- LaAgMgTe3 (space group P21/m): r2SCAN+rVV10 ratio of bulk modulus to shear modulus 2.03, longitudinal wave speed c_L 3.43 km s⁻¹, shear-wave speed c_s 1.87 km s⁻¹, mean sound speed 2.09 km s⁻¹, Debye temperature θ_D 203 K, minimal lattice thermal conductivity (k_min) 0.43 W m⁻¹ K⁻¹
- rubidium platinum fluoride RbPt2F11 (space group Ibam, #72): r2SCAN meta-GGA enthalpy of formation -1.7 eV per atom
- intermetallic Mg3RhZn (space group Pmmn, #59): r2SCAN meta-GGA reflectance trough wavelength 430 nm, R at the reflectance dip 54 %
- CaAu2GeSe4 (space group I222, #23): r2SCAN+rVV10 band gap pressure coefficient -189 meV/GPa, computed dE_g/d ln V 4.99 eV, computed change in the smallest direct energy gap per unit volumetric strain 4.96 eV, bulk modulus −V(∂P/∂V) 26.4 GPa
- intermetallic NbV5Mn6 (space group Cmmm, #65): r2SCAN meta-GGA computed VBM–CBM gap 0.0 eV
- tin telluride SnTe5 (space group P2/m, #10): r2SCAN+rVV10 imaginary part of the interband dielectric function at 3 eV 8.0, imaginary part of the interband dielectric function at 5 eV 2.8
- intermetallic Y3Al (space group Pmmn, #59): r2SCAN meta-GGA partial DOS of Y 4d states at E_F per eV and Y atom 0.98, partial DOS of Al 3p states at E_F per eV and Al atom 0.38
- calcium gallium nitride Ca3Ga2N4 (space group C2/m, #12): r2SCAN meta-GGA average volume per atom 14 A^3/atom
- NaInThCl6 (space group P-31c): r2SCAN+rVV10 shifted to the HSE06 gap direct absorption edge (α = 1 μm⁻¹) 4.66 eV, computed absorption threshold measured from the band-gap energy 0.35 eV, direct absorption edge (α = 10 μm⁻¹) 4.91 eV, coefficient of direct absorption for 589 nm light 0.00 per μm, ideal solar cell efficiency η (thickness L = 0.5 μm, direct absorption) 0.0 %
- TaSe3 (space group P21/m): HSE06 hybrid DFT computed VBM–CBM gap 0.0 eV
- sodium silver fluoride Na5AgF6 (space group C2/m, #12): r2SCAN shifted to the HSE06 gap refractive index extrapolated to infinite wavelength 1.42, high-frequency dielectric constant ε_∞ 2.01, index of refraction n for 589 nm light 1.42, long-wavelength birefringence 0.000, birefringence Δn at 589 nm 0.000, reciprocal dispersive power 72
- MnNi9Si2 (space group P4/mmm): r2SCAN meta-GGA manganese 3d occupation number per atom 5.7, Mn 3d-band center vs. E_F (occupied states) -2.67 eV, nickel 3d occupation number per atom 8.8, Ni 3d-band center vs. E_F (occupied states) -2.25 eV, silicon 3p occupation number per atom 3.1, Si 3p-band center vs. E_F (occupied states) -5.11 eV
- rubidium tetrathiomolybdate (space group Pnma, #62): r2SCAN+rVV10 shifted to the HSE06 gap refractive index extrapolated to infinite wavelength 2.31, high-frequency dielectric constant ε_∞ 5.35, index of refraction n for 589 nm light 2.64, long-wavelength birefringence 0.038, birefringence Δn at 589 nm 0.103, direct absorption edge (α = 1 μm⁻¹) 2.45 eV
- La8Co2N (space group C2/m): r2SCAN meta-GGA nitrogen 2p occupation number per atom 3.9, N 2p-band center vs. E_F (occupied states) -3.25 eV
- intermetallic Ba2CuGa7 (space group P4mm, #99): r2SCAN meta-GGA average QTAIM charge of Ba 1.20 e, average QTAIM charge of Cu -0.45 e, average QTAIM charge of Ga -0.28 e
- sodium gold thorium selenide NaAuThSe3 (space group Cmcm, #63): r2SCAN+rVV10 electric field gradient V_zz at Na -0.24 ×10²¹ V/m², sodium electric field gradient (EFG) asymmetry parameter 0.42, Na quadrupolar coupling magnitude 0.610 MHz, maximum sodium nuclear quadrupole resonance (NQR) frequency 0.314 MHz, electric field gradient V_zz at Th 11.3 ×10²¹ V/m², thorium electric field gradient (EFG) asymmetry parameter 0.64
- intermetallic LaYMg2 (space group P4/mmm, #123): r2SCAN meta-GGA electric field gradient V_zz at Mg -0.05 ×10²¹ V/m², magnesium electric field gradient (EFG) asymmetry parameter 0.00, Mg quadrupolar coupling magnitude 0.255 MHz, maximum magnesium nuclear quadrupole resonance (NQR) frequency 0.077 MHz
- thallium uranium telluride Tl4UTe5 (space group I4/m, #87): r2SCAN+rVV10 average QTAIM charge of Tl 0.44 e, average QTAIM charge of U 1.75 e, average QTAIM charge of Te -0.70 e
- Dy3SbO3 (space group C2/m, #12): r2SCAN meta-GGA ratio of bulk modulus to shear modulus 2.22, longitudinal wave speed c_L 4.57 km s⁻¹, shear-wave speed c_s 2.42 km s⁻¹, mean sound speed 2.71 km s⁻¹, Debye temperature θ_D 305 K, minimal lattice thermal conductivity (k_min) 0.75 W m⁻¹ K⁻¹
- intermetallic Mg6Pt2Ga (space group Immm, #71): r2SCAN meta-GGA imaginary part of the interband dielectric function at 0.5 eV 142, imaginary part of the interband dielectric function at 0.75 eV 62, imaginary part of the interband dielectric function at 1 eV 45, imaginary part of the interband dielectric function at 1.25 eV 36, imaginary part of the interband dielectric function at 1.5 eV 26, imaginary part of the interband dielectric function at 2 eV 15
- tungsten chromium silicide WCrSi4 (space group P4/mmm, #123): r2SCAN meta-GGA tungsten 5d occupation number per atom 5.5, W 5d-band center vs. E_F (occupied states) -3.42 eV, chromium 3d occupation number per atom 5.6, Cr 3d-band center vs. E_F (occupied states) -2.30 eV, silicon 3p occupation number per atom 2.7, Si 3p-band center vs. E_F (occupied states) -5.20 eV
- Na2Al(OH)4Cl (space group P4/nmm, #129): r2SCAN meta-GGA average QTAIM charge of Na 0.89 e, average QTAIM charge of Al 2.56 e, average QTAIM charge of O -1.45 e, average QTAIM charge of H 0.57 e, average QTAIM charge of Cl -0.81 e
- MnCO3 (space group Pnma): r2SCAN+U elastic stiffness C11 127 GPa, elastic stiffness C12 70.0 GPa, elastic stiffness C13 80.8 GPa, elastic stiffness C22 187 GPa, elastic stiffness C23 96.7 GPa, elastic stiffness C33 147 GPa
- ordered Hf0.5Zr1.5Ir (space group Pmc21, #26): r2SCAN meta-GGA partial DOS of Hf 5d states at E_F per eV and Hf atom 0.69, partial DOS of Zr 4d states at E_F per eV and Zr atom 0.77, partial DOS of Ir 5d states at E_F per eV and Ir atom 0.25
- Ca3PuO6 (space group R-3): r2SCAN+U plutonium 6d occupation number per atom 1.6, barycentre of the filled part of the Pu 6d band referenced to the valence band edge E_v -3.53 eV, plutonium 5f occupation number per atom 4.7, barycentre of the filled part of the Pu 5f band referenced to the valence band edge E_v -2.02 eV, oxygen 2p occupation number per atom 4.9, barycentre of the filled part of the O 2p band referenced to the valence band edge E_v -2.39 eV
- yttrium ruthenium germanide YRuGe (space group I4/mmm, #139): r2SCAN meta-GGA unscreened Drude plasma frequency ħω_p 2.80 eV, lowest principal unscreened plasma frequency 1.68 eV, lowest plasmon energy 14.76 eV, solar energy absorption of an opaque layer 48 %, visible light transmission (VLT) through a 10 nm film 18 %, hyperbolic window width 0.00 eV
- YIrGe2 (space group Immm): r2SCAN meta-GGA yttrium 4d occupation number per atom 2.1, Y 4d-band center vs. E_F (occupied states) -2.86 eV, iridium 5d occupation number per atom 8.1, Ir 5d-band center vs. E_F (occupied states) -3.16 eV, germanium 4s occupation number per atom 1.4, Ge 4s-band center vs. E_F (occupied states) -9.07 eV
- intermetallic Au7In2Bi (space group Cmmm, #65): r2SCAN meta-GGA imaginary part of the interband dielectric function at 3 eV 8.4, imaginary part of the interband dielectric function at 5 eV 5.0
- magnesium zinc iron oxide Mg30ZnFeO32 (space group P4/mmm, #123): r2SCAN+U n-type DOS effective mass 2.8 m0, effective conduction band density of states (300 K) 1.2e+20 per cm³, energy separation to the next conduction band of the same spin 0.00 eV, E_CBM(opposite spin) − E_CBM 0.05 eV, m*_DOS,h 13 m0, effective density of states in the valence band at 300 K 1.2e+21 per cm³
- thallium plutonium sulfide TlPuS2 (space group P63/mmc, #194): HSE06 hybrid DFT computed minimum vertical gap between the valence and conduction bands 2.62 eV
- RhPt3Sn (space group Cmcm): r2SCAN meta-GGA magnetization 0.10 T, spin polarisation at the Fermi level -8 %
- Rb4Np3ZrS8 (space group R-3m): r2SCAN+rVV10 Zr–S nearest-neighbor distance 2.66 Å, Np–S nearest-neighbor distance 2.80 Å, Rb–S nearest-neighbor distance 3.27 Å